Formula  Space group  System  Functional  Remark  Result
Be₂SnSiAs₄  I4̄  point defect V_{As}  DD-RSH-CAM  -  (+/0) CTL above the VBM 0.43 eV; (+/0) CTL below the CBM 0.91 eV; (0/-) CTL above the VBM 0.99 eV; (0/-) CTL below the CBM 0.34 eV
Cs₂LiMn(CN)₆  C2/m  -  DFT-r2SCAN  -  calculated energy band gap 0.57 eV
Sr₅Pd₂Au  I4/mcm  -  DFT-r2SCAN  -  principal component of the electric field gradient at the gold site -16.2 ×10²¹ V/m²; η_Q(Au) 0.00
Cu₃Ta₇O₁₉  P6₃/m  -  r2SCAN+SOC  The undoped crystal's own electrons and holes change the coefficient by 10 μV/K or more up to 10¹⁸ per cm³ at 900 K, and the second set's often at heavier doping and lower temperature too. Those values hang on the gap, and on giving electrons and holes the same relaxation time. r2SCAN usually makes a gap too narrow. In the DFT code and without spin-orbit coupling, HSE06 gives these bands a gap of 2.45 eV  intrinsic electrical conductivity in the a direction divided by the relaxation time at 600 K 2e-05 ×10¹⁸ per Ω m s; intrinsic electrical conductivity in the c direction divided by the relaxation time at 600 K 4e-05 ×10¹⁸ per Ω m s; intrinsic electrical conductivity in the c direction divided by the relaxation time at 900 K 0.0051 ×10¹⁸ per Ω m s
Bi₃InSe₆  R3m  p-type carriers  HSE06+SOC  -  (PF/τ)_max (300 K, abs(S) ≥ 100 μV/K) 2.0 ×10¹⁰ W/(m K² s); (PF/τ)_max (600 K, abs(S) ≥ 100 μV/K) 7.9 ×10¹⁰ W/(m K² s)
bytízite (Cu₃SbSe₃)  -  neutral point defect V_{Sb}, Sb-rich regime  DFT-r2SCAN  ends as another defect, in which one Cu atom has left its own site and ends 1.1 Å from the empty one  E_f -0.13 eV
MnRh2Pt  P4/mmm  -  r2SCAN+SOC  -  local orbital moment on Mn for spin quantisation along the a axis 0.027 Bohr magnetons; local orbital moment on Rh for spin quantisation along the a axis -0.013 Bohr magnetons; orbital moment μ_L of Mn for spins parallel to the c axis 0.028 Bohr magnetons; orbital moment μ_L of Rh for spins parallel to the c axis -0.011 Bohr magnetons
Zr₂TiZn₂  Cmmm  -  DFT-r2SCAN  -  Curie-Weiss temperature θ_CW -95 K
Ba₂InO₃F  P4/nmm  point defect F_{O}, 2c position, (x, y, z) = (0.25, 0.25, 0.92), growth chemical potentials minimizing the defect's E_form  r2SCAN with HSE06 band edges  further charges may be stable  energy of defect formation with the Fermi level at the gap centre 0.07 eV
La₃CoGa₂  C2/c  -  DFT-r2SCAN  -  C44 15.6 GPa; C55 26.3 GPa; C66 15.3 GPa; C15 -4.4 GPa; C25 -1.3 GPa; C35 0.2 GPa
a-Zr₅₀Nb₂₉Ta₁₄Ni₇ (at.%)  -  -  DFT-r2SCAN  a learned potential made the glass  elastic modulus (E) 67.890 GPa
WO3  P-421m  O vacancy, site 4e at 0.24 0.74 0.51  r2SCAN with HSE06 band edges  further charges may be stable; The perfect crystal gains by a distortion that a defect or a carrier set off in another calculation, so it is probably unstable at 0 K, and these numbers are for the undistorted form  (2+/+) CTL above the VBM 2.44 eV; (+/0) CTL above the VBM 2.47 eV
ScRhIrSn  I4̄m2  -  DFT-r2SCAN  -  principal component of the electric field gradient at the rhodium site 1.14 ×10²¹ V/m²
Al₀.₅Ca₀.₅O₀.₉₁N₀.₂₃ on top of Si₃Ge  -  -  DFT-r2SCAN  a learned potential made the glass; this method failed its lab check  volumetric mass density of the gate dielectric 2.921 g/cm^3; optical dielectric constant of the insulator 3.241
Ti₀.₈Zn₀.₂O₁.₈ on top of WS₂ monolayer  -  -  r2SCAN with hybrid band edges  a learned potential made the glass; this method failed its lab check  conduction-band offset (Ti₀.₈Zn₀.₂O₁.₈ minus WS₂) 0.38 eV
NiV(PO4)2  P21/m  -  r2SCAN+U  -  vib. entropy (50 K) 6 J/(mol K)